Q: What does r2SCAN+rVV10 give for the etch reaction Mo(s) + 2 CO(g) → Mo(CO)2(g) of bulk molybdenum in Im-3m (remark: not checked against measurements)?
A: The overall reaction energy per atom removed is 3.14 eV.